| Compound | System | Functional | Remark | Harmonic free energy of adsorption at 10 Pa (200 °C) [eV] | Harmonic free energy of adsorption at 10 Pa (300 °C) [eV] | Harmonic free energy of adsorption at 10 Pa (400 °C) [eV] |
|---|---|---|---|---|---|---|
| HCl adsorbed on Si-terminated CoSi2(111) | - | r2SCAN+rVV10//rev-vdW-DF2 | the same calculation in rev-vdW-DF2 missed its lab check on binding energies | 0.74 | 0.93 | 1.12 |
| PF₃/RuSi(110) (CsCl-type, Ru/Si-terminated) | - | r2SCAN+rVV10//rev-vdW-DF2 | the same calculation in rev-vdW-DF2 missed its lab check on binding energies | -0.60 | -0.35 | -0.11 |
| W(110) with adsorbed N₂O | - | r2SCAN+rVV10//rev-vdW-DF2 | the same calculation in rev-vdW-DF2 missed its lab check on binding energies; some starts fell apart, so it may be short-lived | 0.31 | 0.53 | 0.74 |
| SiCl₂F₂ on Si-terminated Mo₅Si₃(110) | - | optB88-vdW//rev-vdW-DF2 | the same calculation in rev-vdW-DF2 missed its lab check on binding energies | 0.76 | 1.00 | 1.23 |
| surface ring cyclo[CH₂CH₂CH₂CHCH] on Si-terminated IrSi(011) (in the setting with b < a < c) | - | r2SCAN+rVV10//rev-vdW-DF2 | the same calculation in rev-vdW-DF2 missed its lab check on binding energies | -0.05 | 0.24 | 0.52 |
| atomic Cl adsorbed on Si-terminated hexagonal MoSi2(10-11) | - | rev-vdW-DF2 | this method missed its lab check on binding energies | -2.58 | -2.37 | -2.16 |
| Ru(0001) with adsorbed CH₂NH | - | optB88-vdW//rev-vdW-DF2 | the same calculation in rev-vdW-DF2 missed its lab check on binding energies | -0.54 | -0.27 | 0.00 |
| SiHF3 adsorbed on Si-terminated MnP-type RhSi(011) (axes b < a < c) | - | optB88-vdW//rev-vdW-DF2 | the same calculation in rev-vdW-DF2 missed its lab check on binding energies | 0.78 | 0.99 | 1.20 |
| SiCl₂I₂ adsorbed on the (131) surface of C54-phase TiSi₂ with mixed Si/Ti termination (lattice parameters a < b < c) | - | rev-vdW-DF2 | this method missed its lab check on binding energies; an adsorbate has partly split; some starts fell apart, so it may be short-lived | -1.37 | -1.11 | -0.85 |
| HMe-amd adsorbed on Co/Si-terminated CoSi(100) | HMe-amd: N,N'-dimethylacetamidine | r2SCAN+rVV10//rev-vdW-DF2 | the same calculation in rev-vdW-DF2 missed its lab check on binding energies; the slab's lower magnetic state isn't used | -0.62 | -0.31 | 0.00 |
| SiClI3 adsorbed on Si-terminated TaSi2(10-12) | - | optB88-vdW//rev-vdW-DF2 | the same calculation in rev-vdW-DF2 missed its lab check on binding energies | 0.56 | 0.83 | 1.09 |
| SiCl2 adsorbed on Si/Ti-terminated Ti5Si3(0001) | - | optB88-vdW//rev-vdW-DF2 | the same calculation in rev-vdW-DF2 missed its lab check on binding energies; the program warned about an electronic state; some starts fell apart, so it may be short-lived | -2.16 | -1.89 | -1.63 |
| Al(CH₂CHCH₂)I₂ on the Al/Ir-terminated (110) surface of IrAl | - | r2SCAN+rVV10//rev-vdW-DF2 | the same calculation in rev-vdW-DF2 missed its lab check on binding energies | -2.63 | -2.31 | -2.00 |
| Mo(110) with adsorbed Si(CH₃)₃(N(CH₃)₂) | - | r2SCAN+rVV10//rev-vdW-DF2 | the same calculation in rev-vdW-DF2 missed its lab check on binding energies | 0.07 | 0.36 | 0.65 |
| Al(CH₃)Br₂ on the Al/Sc-terminated (111) surface of Al₃Sc | - | RPBE//rev-vdW-DF2 | the same calculation in rev-vdW-DF2 missed its lab check on binding energies; some starts fell apart, so it may be short-lived | 0.37 | 0.62 | 0.88 |
| AlCpI2 adsorbed on Al/Co-terminated CoAl(110) | - | RPBE//rev-vdW-DF2 | the same calculation in rev-vdW-DF2 missed its lab check on binding energies; a bond is so stretched that an adsorbate may be little more than its pieces; close to its periodic image, so may depend on the cell's size | -0.54 | -0.22 | 0.10 |
| Al(CH3CH(CH2)CH3)2I adsorbed on Al-terminated θ-CuAl2(001) | - | rev-vdW-DF2 | this method missed its lab check on binding energies | -0.28 | 0.01 | 0.30 |
| Al(dmap)(CH3)2 adsorbed on Al/Ni-terminated NiAl(110) | dmap: 1-dimethylamino-2-propoxide | rev-vdW-DF2 | this method missed its lab check on binding energies | 0.00 | 0.29 | 0.58 |
| cyclo[C(CH₂)CHCHCHCH] surface species on iridium (211) | - | r2SCAN+rVV10//rev-vdW-DF2 | the same calculation in rev-vdW-DF2 missed its lab check on binding energies | -3.14 | -2.84 | -2.55 |
| TiCl3 adsorbed on Si-terminated TiSi(210) (axes b < c < a) | - | r2SCAN+rVV10//rev-vdW-DF2 | the same calculation in rev-vdW-DF2 missed its lab check on binding energies | -1.70 | -1.42 | -1.14 |
| Ni(111) with adsorbed AlH₃ | - | optB88-vdW//rev-vdW-DF2 | the same calculation in rev-vdW-DF2 missed its lab check on binding energies | -1.14 | -0.90 | -0.66 |
| SiI₂ on Si-terminated NbSi₂(10-12) | - | RPBE//rev-vdW-DF2 | the same calculation in rev-vdW-DF2 missed its lab check on binding energies; the surface itself rearranges; some starts fell apart, so it may be short-lived | -0.10 | 0.17 | 0.43 |
| TiBr4 adsorbed on Al-terminated γ-TiAl(110) | - | optB88-vdW//rev-vdW-DF2 | the same calculation in rev-vdW-DF2 missed its lab check on binding energies | -1.05 | -0.78 | -0.51 |
| Al(Me-amd)(C2H5)2 adsorbed on Al-terminated RuAl(100) | Me-amd: N,N'-dimethylacetamidinate | rev-vdW-DF2 | this method missed its lab check on binding energies | -0.14 | 0.23 | 0.59 |
| Rh(111) with adsorbed CH₂CHOH | - | rev-vdW-DF2 | this method missed its lab check on binding energies | -0.01 | 0.26 | 0.53 |
| CH₃/β-Mo₂N(001) (mixed Mo/N termination) | - | rev-vdW-DF2 | this method missed its lab check on binding energies | -1.05 | -0.81 | -0.57 |
| Cu(111) with adsorbed SiH₂Cl₂ | - | optB88-vdW//rev-vdW-DF2 | the same calculation in rev-vdW-DF2 missed its lab check on binding energies | 0.82 | 1.07 | 1.31 |
| C₆H₆/t-WSi₂(112) (Si-terminated) | - | optB88-vdW//rev-vdW-DF2 | the same calculation in rev-vdW-DF2 missed its lab check on binding energies | 0.30 | 0.56 | 0.82 |
| SiCl₃OCH(CH₂N(CH₃)₂)(CH₃)/δ-Ni₂Si(100) (Ni-terminated, cell axes b < a < c) | - | optB88-vdW//rev-vdW-DF2 | the same calculation in rev-vdW-DF2 missed its lab check on binding energies | -0.39 | -0.10 | 0.20 |
| Ti(CH₃CH(CH₃)O)4 adsorbed on Al₃Ti(110) terminated by a plane of Al atoms | - | r2SCAN+rVV10//rev-vdW-DF2 | the same calculation in rev-vdW-DF2 missed its lab check on binding energies | -1.57 | -1.18 | -0.79 |
| Al(CH₃)₂Cl on the Al/Rh-terminated (110) surface of RhAl | - | optB88-vdW//rev-vdW-DF2 | the same calculation in rev-vdW-DF2 missed its lab check on binding energies | -0.16 | 0.12 | 0.40 |
| cyclo[C(CHCH₃)CHCHCHCH](ads) on NiSi(111), Ni/Si-terminated | - | r2SCAN+rVV10//rev-vdW-DF2 | the same calculation in rev-vdW-DF2 missed its lab check on binding energies | -1.24 | -0.94 | -0.64 |